First-principles data

triclinic AgPdF6 (space group P-1, triclinic), (100) facet, F-terminated, with 2 F beneath, from the bulk band edges | r2SCAN | electron affinity 8.4 eV
monoclinic SbS2 (space group C2/m, monoclinic), (31-1) facet, S-terminated, with Sb beneath, from the bulk band edges | HSE06 | electron affinity 4.2 eV
tetragonal Ca11Si4O18S (space group I4/mmm, tetragonal), (101) facet, CaS-terminated, with Ca beneath, from the bulk band edges | HSE06 | electron affinity 0.3 eV
orthorhombic ZnNi4O5 (space group Immm, orthorhombic), (011) facet, terminated by half a plane of Zn, with O beneath, from the bulk band edges | HSE06 | electron affinity 1.6 eV
orthorhombic Ba4Ru3O10 (space group Cmce, orthorhombic), (010) facet, O-terminated, with Ba and RuO beneath, from the bulk band edges | HSE06 | electron affinity 1.6 eV
monoclinic BaIn2O4 (space group P21/c, monoclinic), (011) facet, terminated by O (out of BaIn2O2), with BaIn2O (out of BaIn2O2) and 2 O beneath, from the bulk band edges | HSE06 | electron affinity 3.2 eV
orthorhombic K2NaFeO3 (space group Cmme, orthorhombic), (001) facet, terminated by half a plane of Na, with K beneath, from the bulk band edges | r2SCAN+U | electron affinity -0.5 eV
orthorhombic Ca3Ti2O7 (space group Cmc21, orthorhombic), (100) facet, O-terminated, with Ca beneath, from the bulk band edges | r2SCAN | electron affinity 1.7 eV
RuIn3 (space group P42/mnm), (001) surface, ending in half a plane of In over In, from the bulk band edges | r2SCAN | electron affinity 3.7 eV
MgFe2O4 (space group Imma), (011) surface, ending in half a plane of Mg over Fe, from the bulk band edges | r2SCAN+U | electron affinity 2.4 eV
tetragonal CuZn2AlS4 (space group I-42m, tetragonal), (001) facet, terminated by half a plane of Zn, with 2 S beneath, from the bulk band edges | r2SCAN | electron affinity 3.0 eV
monoclinic Mg2TeSe (space group Cm, monoclinic), (30-1) facet, Mg-terminated, with Mg2Te2Se2 beneath, from the bulk band edges | HSE06 | electron affinity 3.3 eV